Simulation summary

A W_Hf center in monoclinic HfO₂ [P2₁/c, #14] (charge 0, spin 1, about C1 symmetry, nucleus: Hf with 7 O at 2.05 to 2.24 Å, 3.42 Å from the atom with the most spin) was studied in PBEsol on HSE06 geometries (remark: hardly checked against measurements for such a metal; the isotropic part lacks core polarization), where its A_iso(¹⁷⁷Hf) equals 6.76 MHz and its axial part (A∥ − A_iso)/2 of the ¹⁷⁷Hf hyperfine tensor equals 0.19 MHz.